MgHgCd2Se4 [I-42m]; r2SCAN+rVV10; band-gap shift per unit pressure 48.9 meV/GPa; calculated volume deformation potential of the band gap aV -2.58 eV; calculated derivative of the smallest direct gap with respect to ln V -2.58 eV; bulk modulus −V(∂P/∂V) 52.7 GPa
Mg2CoCr3S8 [R-3m]; r²SCAN; band-gap shift per unit pressure -12.1 meV/GPa; calculated volume deformation potential of the band gap aV 1.10 eV; calculated derivative of the smallest direct gap with respect to ln V 1.01 eV; logarithmic derivative of the magnetic moment with respect to volume 0.37; bulk modulus −V(∂P/∂V) 91.3 GPa
ScCoRuSi2 [I-4m2, No. 119]; r²SCAN; principal EFG component Vzz at the Si site -1.69 ×10²¹ V/m²; asymmetry parameter of the electric field gradient at Si 0.20
Na5Fe2(CO3)2(PO4)2 [Pm, No. 6]; r2SCAN+U; largest local spin moment inside an integration sphere 3.98 μ_B
V6WMn2 [C2/m, No. 12]; r²SCAN; interband part of Im ε(ω) at a photon energy of 0.5 eV 90; interband part of Im ε(ω) at a photon energy of 0.75 eV 51; interband part of Im ε(ω) at a photon energy of 1 eV 42; interband part of Im ε(ω) at a photon energy of 1.25 eV 42; interband part of Im ε(ω) at a photon energy of 1.5 eV 34; interband part of Im ε(ω) at a photon energy of 2 eV 32
Sc2Zn2Ge3 [C2/m, No. 12]; r²SCAN; free-carrier plasma energy without interband screening 3.03 eV; minimum Drude plasma frequency over polarization directions 2.33 eV; lowest plasmon frequency 15.68 eV; solar absorptance of an opaque sample 47 %; visible light transmittance of a 10 nm film 24 %; width of the hyperbolic region 0.00 eV
SrMgRh [P4/nmm, No. 129]; r²SCAN; heat of formation -0.31 eV/atom
Sc2Se [Pnma, No. 62]; r²SCAN; logarithmic derivative of the magnetic moment with respect to volume 1.31; bulk modulus −V(∂P/∂V) 78.0 GPa